Calculations on the Si-terminated IrSi(011) surface with one Si atom at 1.5 Å depth replaced by Ag (b < a < c setting) with BEEF-vdW on rescaled rev-vdW-DF2 geometries (remark: the same calculation in rev-vdW-DF2 missed its lab check on pure metals; metastable, as the impurity lies lower away from the site; reference state: a whole plane shifted sideways, so it may depend on the slab's size) yield an E_seg (vs. equivalent site 4.5 Å deep, negative when this site is preferred) of -0.20 eV.
Calculations on the gas-phase reaction cyclo[CH(SiH3)CHCHCHCH] → cyclo[C(SiH2)CHCHCHCH] + H2 with PBE0-D3(BJ) (remark: the same calculation in ωB97M-V missed its lab check on main-group barriers) yield an activation enthalpy of an individual reaction step at 298 K of 291.0 kJ mol⁻¹ and a one-step entropy of activation (298 K, 1 bar) of 6 J/(mol K).
With PBEsol ΔSCF on r²SCAN+rVV10 geometries, we obtain for a surface Hf atom (bonded to 6 O, and to F of the adsorbate; 1.2 Å below the adsorbate-free surface's top heavy atom) beside reacted hexafluoroacetylacetone (enol) (split into C5HF6O2 (on Hf) and H (on O)) on pristine (-111) facet of m-HfO2 (coverage 0.76 × 10¹⁴ cm⁻²) (remark: its lab check passed, but had no case like this; its calibration, in a metal, may not carry over; other products may be lower; less sure for a transition metal in a compound) a binding energy Eb of the hafnium 4f7/2 level with respect to the vacuum level of the surface without adsorbates (calibrated to one measured line) of 21.50 eV.
With HSE06 on r²SCAN+rVV10 geometries, we obtain for calcium and germanium co-doped AlN, rocksalt phase, at 8.33% and 8.33% of the cation sites, respectively (unstressed, disorder represented by a single Al40Ca4Ge4N48 quasirandom cell) (remark: the same calculation in r2SCAN+rVV10 missed its lab check) a relative energy (wurtzite phase = 0) of 354.5 meV per formula unit.
Calculations on the reaction of the SiGe model cluster Ge(SiH3)(OH)2-SiH3 with two molecules of HF in water that breaks the Ge–Si bond (3 additional explicit water molecules, 1 M preassociated etchant, direct pathway without adduct formation) with LC-ωPBE-D3(BJ)/SMD//B3LYP-D4 (remark: this method missed its lab check; in ωB97M-V/SMD it lies below a neighboring minimum, so is no barrier from that side) yield a relative Gibbs energy of TS2 (2 H transfers, 25 °C, separated reactants = 0) of 151.6 kJ mol⁻¹.
Calculations on a Zn atom (bonded to 4 O at 1.88 to 2.07 Å) in amorphous In-Ga-Zn oxide (In:Ga:Zn = 1:1:2) (defect-free, quenched sample 3) with r²SCAN with semicore states (remark: such values missed their lab check; a learned potential made the glass) yield a ⁶⁷Zn C_Q of -26.5 MHz.
With rev-vdW-DF2, we obtain for the elementary step cyclo[C(CCH2)CHCH(O)CHCH]* + O* -> cyclo[C(CCH)CHCH(O)CHCH]* + OH* on the Ru(10-11) surface (remark: this method missed its lab check) an activation energy relative to the separately adsorbed reactants of 1.35 eV.
With HSE06-D3(BJ)//r²SCAN+rVV10, we obtain for the etch step (*C)3SiH + HF(g) + H2O(g) → (*C)3SiF + H2(g) + H2O(g) (HF replacing H, with H2O as the proton's relay) on 4H-SiC(0001) with a monolayer of H (one on each outermost Si atom) (lateral cell size: 0.98 nm²) (remark: on the hexagonally stacked one of this polytype's two terraces) a vacuum-referenced energy of the slab's lowest unoccupied state after reaction and desorption of any volatile product of -3.29 eV.
Calculations on the N-B pair (N_Si–B_Si) in c-Si (charge 0, atom: N with 3 Si at 1.84 Å, part of the defect) with PBEsol ΔSCF on r²SCAN geometries (remark: such values missed their lab check; one k-point can split like atoms by about 0.3 eV) yield a N 1s core-level binding energy shift relative to substitutional N on the Si site in charge state -1 of 0.58 eV.
Calculations on polar orthorhombic (Pca21) ZrO2 with La on 3.12% of the cation sites, Gd on 3.12% of the cation sites and compensating vacancies on 1.56% of the O sites (stress-free, one quasi-random Zr30LaGdO63 cell, single domain, axis 1 the long one and 3 along the polarization as counted from fluorite) with PBEsol (remark: not checked against measurements) yield a stress-form piezoelectric constant (e33) of -1.63 C/m², a stress-form piezoelectric constant (e31) of -1.38 C/m², a stress-form piezoelectric constant (e32) of -1.89 C/m², a stress-form piezoelectric constant (e15) of -0.22 C/m² and a stress-form piezoelectric constant (e24) of 0.73 C/m².
Calculations on the reactant complex of the gas-phase abstraction Zn(CH3)2 + CH3 → Zn(CH2)(CH3) + CH4 (doublet) with ωB97X-D3(BJ) yield a ΔS with respect to the free reactants at 298 K and 1 bar of -98.1 J/(mol K), a r(Zn–C) for the extra bond linking the two reactants of 2.62 Å, a Mayer bond order of the extra zinc–carbon bond connecting the two reactant fragments of 0.22, a net charge of the first reactant fragment from Hirshfeld population analysis of -0.07 e and a Nα − Nβ on the first reactant fragment of 0.15.
Calculations on the aqueous equilibrium [Cu(NH3)5]²⁺ + NH3 ⇌ [Cu(NH3)6]²⁺ with ωB97M-V/C-PCM//B3LYP-D4 with no outer waters (remark: the same calculation in ωB97M-V/SMD missed its lab check) yield a log K for binding at 25 °C of -1.8.
With r²SCAN, we obtain for interstitial Si in alpha-quartz SiO2 [P3221] (in its lowest form at each charge) (remark: a doubtful state; depends on the cell's size; not checked against measurements) a V_rel (q = +4, EF = VBM) of 4.0 Å3, a relaxation volume in charge state +4 with the Fermi level at the conduction band minimum of 63.7 Å3, a strain derivative of the defect formation energy, dE_f/dε, for biaxial tension in the (001) plane, q = +4, EF at the VBM of -10 meV/%, a strain derivative of the defect formation energy for uniaxial stress along [100] (tensile strain positive), charge state +4, EF at the VBM, minimum over defect orientations of -30 meV/% and a max. dE_f/dε over orientations (uniaxial stress ∥ [100], tensile ε > 0, q = +4, EF = E_VBM) of 41 meV/%.
With ωB97M-V//ωB97X-D3(BJ), we obtain for the gas-phase dissociation SiMe3(CH2Ph)⁺ → SiMe3 + CH2Ph⁺ (remark: not checked against measurements) a 0 K dissociation energy of 2.79 eV.
Calculations on one He atom in amorphous hydrogenated silicon carbonitride (a-SiCN:H) containing 21 at.% hydrogen (Si46N32C26H28 model) (at rest in the deepest energy well of a single cell, centered 2.19 Å from the closest atom of the undisturbed matrix, with a closest contact of 2.20 Å between He and H) with r²SCAN+rVV10 (remark: the glass is a bond-switching model) yield a highest harmonic normal-mode frequency of the gas species with the glass network fixed of 190 1/cm, a 2nd highest guest harmonic frequency in the frozen-host approximation of 160 1/cm and a guest harm. vib. freq. (3rd highest, glass fixed) of 90 1/cm.
With PBE0-D3(BJ)/SMD//B3LYP-D4, we obtain for acid hydrolysis of the Si–N bond in the silicon nitride cluster model Si(NH2)3-NHSiF3 by H3O⁺ in aqueous solution (extra explicit waters: 3, etchant: 1 M, mechanism: associative) (remark: this method missed its lab check; probably overstates the barrier, as another protonated group would leave first; ωB97M-V's Si-N barriers are far below those from measured etch rates) a ΔG‡(25 °C, largest rise from reactants or any earlier minimum) of 105.3 kJ mol⁻¹ and a log10(k_Eyring/s⁻¹) per bond at 25 °C with 1 mol/L etchant of -5.7.
With r²SCAN, we obtain for an O vacancy with added 2 H near the interface of amorphous Al2O3 on amorphous InGa3Zn2O8 (4.9 Å into the amorphous InGa3Zn2O8 from interface 1) (remark: one site in one model; a lower structure may be missing; the passivant doesn't stay bonded at the defect; a nearby site is lower; a lower state of another sort isn't counted; includes a wider rearrangement of the stack; an unsure charge correction; not checked against measurements) a passivation reaction energy referenced to H2 molecules, with the Fermi level at mid-gap of amorphous InGa3Zn2O8 (negative = exothermic) of -2.72 eV.
Calculations on a Mo-site vacancy in rhombohedral Al5Mo [R-3c, rhombohedral] with LAK + defect scattering theory (remark: not checked against measurements) yield an isotropic average of the dilute-limit defect resistivity per at.% of 89.4 μΩ cm per at.%.
With r²SCAN, we obtain for Ag migration by the vacancy mechanism in Ti5Si3 [P63/mcm] (on Ti's site, paired with a vacancy of Ti) (remark: not checked against measurements; activation energies built on it missed their lab check) a migration energy along [001] of 2.80 eV, an upper limit on the migration energy for diffusion in all three dimensions of 3.22 eV and an E_saddle,max (solute hops) − E_min (solute–vacancy pair) of 1.35 eV.
Calculations on an Rh atom occupying an Ru site in amorphous Ru80P20 (mean across local environments, one per site) with r²SCAN (remark: a learned potential made the glass) yield a net Bader charge of Rh of -0.19 e, a V_Bader(Rh) of 14.4 Å3, a local magnetic moment of Rh of 0.0 μ_B and a separation of the rhodium atom from its closest neighbor of 2.34 Å.
Calculations on a surface Zr atom (bonded to 6 O, and to O of the adsorbate; 1.8 Å below the adsorbate-free surface's top heavy atom) beside reacted acetylacetone (enol) (split into C5H7O2 (on Zr) and H (on O)) on OH-terminated m-ZrO2(-111) (4.5 bridging OH nm⁻²) (coverage 0.75 × 10¹⁴ cm⁻²) with r²SCAN on r²SCAN+rVV10 geometries (remark: other products may be lower) yield a Q_Bader of Zr (ground state) of 2.65 e and a Bader charge of Zr with the core hole (hole charge included) of 2.69 e.
With r²SCAN+rVV10, we obtain for ZrO2 in the polar orthorhombic phase (space group Pca2_1, No. 29) with uncompensated V_O on 1.56% of O sites (variable-cell relaxation to zero stress, Zr32O63 supercell) (remark: not checked against measurements) an εr^S (static, mean) of 25.0, an average ion-clamped dielectric constant ε∞ of 5.28, a static dielectric constant for E ∥ a (long axis), clamped cell of 21.6, a static dielectric constant along b at fixed strain of 26.8 and a clamped static relative permittivity along the polar axis c of 26.8.
With RPBE//rev-vdW-DF2, we obtain for the reaction Ni(Me-amd)2* → Ni(CH3NC(CH3)NCH2)(Me-amd)* + H* on Ni/Si-terminated NiSi(111) (Me-amd: N,N'-dimethylacetamidinate) (remark: this method puts whole depositions too far uphill) a reaction energy with each species adsorbed separately of -1.09 eV.
With r²SCAN, we obtain for an O atom (bonded to 2 In and 2 Ga; 2.43 Å from the defect) at an O vacancy (charge 0; the missing O was bonded to 1 In and 2 Ga; nearest metals Ga at 1.2 Å, In at 1.9 Å, Ga at 2.1 Å, Ga at 3.3 Å and Zn at 3.4 Å) in amorphous oxide with a metal composition of In:Ga:Zn = 2:1:2 (remark: such values missed their lab check; a learned potential made the glass; it may ionize in a larger cell) a ¹⁷O NMR quadrupolar coupling parameter C_Q of -3.40 MHz and an EFG asymmetry parameter η of 0.18.
With r²SCAN, we obtain for N at a vacancy trap on the Al sublattice of tetragonal TiAl3 [I4/mmm, tetragonal] (energetically most favorable Al site) (remark: not checked against measurements) a log10 of the vacancy-to-host-atom ratio at which half of the nitrogen is trapped at 100 °C of -15.0, a log10 of the vacancy-to-host-atom ratio at which half of the nitrogen is trapped at 400 °C of -8.7 and a log10 of the vacancy-to-host-atom ratio at which half of the nitrogen is trapped at 800 °C of -5.7.
Calculations on an O atom (neighbours Ga at 1.85 Å (which has 4 O), Ga at 1.99 Å (5 O), In at 2.24 Å (6 O), In at 2.47 Å (6 O); 2.54 Å from the defect) at an O vacancy (charge +2; the missing O was bonded to 1 In and 2 Ga; nearest metals Ga at 2.1 Å, In at 2.4 Å, Ga at 2.5 Å, Ga at 3.2 Å and Ga at 3.4 Å) in amorphous oxide with a metal composition of In:Ga:Zn = 1:2:1 (spectral broadening 1 eV, measured ZnO peak used as the energy calibration standard) with LAK with a full core hole on r²SCAN geometries (remark: such values missed their lab check; a learned potential made the glass) yield an O K-edge onset energy (σ = 0.25 Mb) of 532.18 eV, an O K-edge XAS centroid (528–548 eV) of 538.49 eV, an energy of the 1st of 2 peaks in the oxygen K-edge X-ray absorption spectrum of 533.5 eV and an absorption peak position E_peak at the O K edge (peak 2 of 2) of 539.1 eV.
With scalar-relativistic PBE0, we obtain for a single gas-phase pair of neutral Ag and Lu atoms (lowest electronic state found, head-on collision, vs. center-of-mass energy) (remark: not checked against measurements) a distance of closest approach at 1 eV of 2.053 Å, a distance of closest approach at 3 eV of 1.923 Å, a distance of closest approach at 10 eV of 1.698 Å, a distance of closest approach at 30 eV of 1.454 Å, a distance of closest approach at 100 eV of 1.181 Å and a distance of closest approach at 300 eV of 0.947 Å.
With ωB97M-V/SMD//B3LYP-D4, we obtain for the first transition state in the aqueous oxidation of the Si-Si bond of SiH(OH)2-SiH3 (a cluster model of silicon) by HO2⁻ (3 further explicit waters, etchant at 1 mol/L, multistep oxidation; at this point: Si-O forms) a Si-Si WBO (bond to leaving group) of 0.89, an IAO atomic charge at the Si centre of 1.23 e, an intrinsic atomic orbital (IAO) charge of the departing silicon of 0.28 e and a WBI(Si–O, forming) of 0.23.
Calculations on CH3CHCHC adsorbed on NiAl(110) exposing both Al and Ni atoms with RPBE//rev-vdW-DF2 (remark: the same calculation in rev-vdW-DF2 missed its lab check) yield a ΔE_form (ref. CH4(g) and H2(g)) of 5.59 eV.
Calculations on the gas-phase dissociation RuO2I⁻ → RuO2⁻ + I with ωB97M-V//ωB97X-D3(BJ) (remark: not checked against measurements; unsure, as CCSD(T) disagrees) yield a 0 K dissociation energy of 3.22 eV.
Calculations on an O atom (neighbours Ga at 1.90 Å (which has 4 O), Zn at 2.00 Å (4 O), Zn at 2.10 Å (4 O), In at 2.20 Å (3 O); 3.19 Å from the defect) at an O vacancy (charge +1; the missing O was bonded to 2 In and 2 Zn; nearest metals In at 1.9 Å, Zn at 2.1 Å, In at 2.4 Å, Zn at 2.5 Å and Zn at 3.5 Å) in amorphous In-Ga-Zn oxide (In:Ga:Zn = 2:1:3) with LAK on r²SCAN geometries (remark: not checked against measurements; a learned potential made the glass; this form is never the stable one in HSE06) yield an isotropic ¹⁷O hyperfine constant a_iso of -43.8 MHz, a principal value of A(¹⁷O) with the smallest magnitude of -34.4 MHz, an intermediate-magnitude principal value of the ¹⁷O hyperfine tensor of -34.8 MHz and an oxygen-17 principal hyperfine parameter A of largest magnitude of -62.2 MHz.
Calculations on the reaction NCCN* → CCN* + N* on Rh(111) with optB88-vdW//rev-vdW-DF2 (remark: not checked against measurements) yield a reaction energy with each species adsorbed separately of -0.96 eV.